## SnCa2Se2S (space group Imm2)
PET-OMAD-S (machine-learned potential) results
V/N: 24.9 Å³ per atom

## Mo3S2SeTe3 (space group Cm), under an applied pressure of 4 GPa
r²SCAN+D3(BJ) results
remark: without LO-TO splitting
maximum zone-center phonon frequency (no LO-TO splitting): 417 cm⁻¹

## CaNi4O8 (space group R-3m), -1.5% uniaxial strain along [0001]
PBEsol+SOC results
DOS within ~0.4 eV of EF: 0.575 states/eV per atom
maximum site-projected spin moment: 1.298 Bohr magnetons
maximum on-site orbital magnetic moment (absolute value): 0.099 Bohr magnetons

## MoHfSe4 (space group C2/m)
OFR2 results
remark: doubtful: it includes the strain energy of another functional's geometry
enthalpy of formation: -0.86 eV atom⁻¹

## AlHgRbF6 (space group P312), with the lattice vectors of RbHgGaF6
SevenNet-0 (machine-learned potential) results
frequency of the lowest Γ-point optical mode (negative values denote imaginary frequencies): 55.59 cm⁻¹

## Nb2HfN (space group P4/nmm)
HSE12s results
DOS within ~0.2 eV of EF: 0.620 states/eV per atom

## ZnPd2Ni (space group Fm-3m)
DFT (r2SCAN) results
DOS within ~0.2 eV of EF: 0.810 states/eV per atom
Fermi-surface average of vF: 2.424 10⁵ m/s
DOS spin polarization near EF: -78.44 %
maximum site-projected spin moment: 0.820 Bohr magnetons
Drude ħω_p (rms average over x, y and z): 4.731 eV
ρ × λ (directional average): 11.46 10⁻¹⁶ Ω m²

## Au3Zr2Mg (space group P4/mmm)
DFT (r2SCAN) results
volumetric mass density: 11.70 g/cc
⟨dNN⟩: 2.904 angstrom
a: 3.155 angstrom
lattice parameter c: 11.38 angstrom
average distance from the Zr site to its 12 nearest neighbors: 3.036 angstrom

## CClF3 (Freon 13) (space group Cmc2_1), under an applied pressure of 8 GPa
HSE06+D3 results
remark: without LO-TO splitting
maximum zone-center phonon frequency (no LO-TO splitting): 1218 cm⁻¹

## AlTa3C2 MAX phase, under an applied pressure of 4 GPa
PET-MAD-S 1.6 (machine-learned potential) results
frequency of the lowest Γ-point optical mode (negative values denote imaginary frequencies): 50.06 cm⁻¹

## Na2AgCl3 (space group Immm), -1% biaxial strain in the (001) plane
PBE0 results
theoretical Eg (direct): 5.297 eV
ΔE vs. the undeformed cell: 0.681 meV atom⁻¹
mean in-plane stress σ∥ (positive = tensile): -0.493 GPa

## Pd2SrSiAs (space group I4mm), with the lattice vectors of SrPd2SiP
MS1 results
theoretical Eg: 0.00 eV